Calculated properties

With r²SCAN, we obtain for monoclinic Pt4Cu3 (space group C2/m) a DOS at EF with SOC of 0.65 per eV per atom and an E_coh with spin-orbit coupling of 4.73 eV/atom.
Calculations on trigonal Li2CeAs2 (space group P-3m1) with r²SCAN shifted to the HSE06 gap yield a RI (long-wavelength limit) of 3.31, an electronic contribution to the dielectric constant of 11.0, a refractive index at 589 nm of 4.27, a static electronic birefringence of 0.470, a 589 nm birefringence of 0.568 and a photon energy at which the direct absorption coefficient reaches 1 μm⁻¹ of 1.67 eV.